Calculated properties

We ran r²SCAN on Ca6MoWO12 (space group R-3) and found that its calculated E_gap is 3.12 eV. We ran vdW-DF3-opt2 on a (110)-oriented surface of PbClBr (space group Pnma) (7.8-Å-thick slab) and found that its calculated E_gap is 3.23 eV. We ran PBEsol+DMFT on the (001) surface of CaNi4Si6 (space group I-42m) (8.4 Å film) and found that its calculated E_gap is 0.00 eV. We ran HSEsol+SOC on a (010)-oriented surface of In3Al2As4Sb (space group Imm2) (6.4-Å-thick slab) and found that its calculated E_gap is 0.42 eV. We ran HSE12s+SOC on a (010)-oriented surface of LaPdGaAl2 (space group Imm2) (8.7-Å-thick slab) and found that its calculated E_gap is 0.00 eV. We ran BLYP on the (001) surface of Ta3WMo8 (space group Immm) (4.8 Å film) and found that its calculated E_gap is 0.00 eV. When Zn5Te2SSe2 (space group P1) is calculated with GW (G0W0@PBEsol), the calculated E_gap is 2.40 eV. We ran r²SCAN on Cs2Rb2RhO4 (space group Cm) and found that its calculated E_gap is 1.05 eV. We ran GW (G0W0@r2SCAN) on TeSe2 (space group C2) and found that its calculated E_gap is 1.43 eV. We ran HSE on Ta3V3N10 (space group Amm2) and found that its calculated E_gap is 1.35 eV. When LuSi (space group P21/m) is calculated with HSE, the calculated E_gap is 0.00 eV. In the lab, LuSi (Cmcm) shows a band gap of 0 eV (metallic, no gap). When Ba2BiI (space group R-3m) is calculated with LDA (VWN), the calculated E_gap is 0.89 eV. We ran GGA-PBEsol on the (111) surface of YbPb3 (space group Pm-3m) (5.6 Å film) and found that its calculated E_gap is 0.00 eV. When bulk YbPb3 (L1_2, Pm-3m) is measured, the band gap is 0 eV (a metal, no gap). We ran r²SCAN on the (110) surface of Al2Se3 (space group Imm2) (14.5 Å film) and found that its calculated E_gap is 2.64 eV. When bulk Al2Se3 (wurtzite, P63mc) is measured, the band gap is 3.1 eV (298 K). We ran DD-PBE0 on Rb3Tl3Cl2Br4 (space group Cm) and found that its calculated E_gap is 5.14 eV. We ran HSE on a (100)-oriented surface of MgIn2Ga2 (space group P4/mbm) (10.8-Å-thick slab) and found that its calculated E_gap is 0.00 eV. We ran rVV10 on an ultrathin sheet of BiSeI (space group P21/m) (1 layer thick) and found that its calculated E_gap is 1.50 eV. Experimentally, bulk BiSeI (Pnma) has an optical gap of 1.3 eV (light polarised E parallel to c). We ran GGA-PBEsol on a (010)-oriented surface of BaRh2In5 (space group Immm) (7.8-Å-thick slab) and found that its calculated E_gap is 0.00 eV. When GaP (space group P42/mnm) is calculated with HSE12s, the calculated E_gap is 1.86 eV. As measured, GaP (phase not stated) has a band gap of 2.24 eV (indirect, approximate). We ran HISS on a (100)-oriented surface of Zr2AuGe2 (space group P4/mbm) (10.2-Å-thick slab) and found that its calculated E_gap is 0.00 eV. When a (010)-oriented surface of Ta3W2Mo (space group Cmmm) (6.8-Å-thick slab) is calculated with HSE, the calculated E_gap is 0.00 eV. We ran HSE on CaZr4Zn5 (space group P4/mmm) and found that its calculated E_gap is 0.00 eV. We ran vdW-DF-C09 on YRh3P (space group I4mm) and found that its calculated E_gap is 0.00 eV. When a (100)-oriented surface of Ca2SnO4 (space group Pbam) (14.3-Å-thick slab) is calculated with HSE, the calculated E_gap is 3.07 eV. Measurements on bulk Ca2SnO4 (Pbam) find a band gap of 5.05 eV.